PBEsol predicts that Fe3PdCo3 [R3] has a formation enthalpy of 0.07 eV atom⁻¹.